DFT results

| Formula | Case | Functional | Remark | Isotropic ²⁷Al hyperfine coupling a [MHz] | Axial ²⁷Al hyperfine coupling b (A∥ = a + 2b) [MHz] |
|---|---|---|---|---|---|
| w-AlN | Co_{Al} center, charge -2, spin 1, about C1 symmetry, nucleus: Al with 4 N at 1.81 to 1.92 Å, 3.02 Å from the atom with the most spin | r2SCAN on HSE06 geometries | the isotropic part lacks core polarization | 4.25 | 0.69 |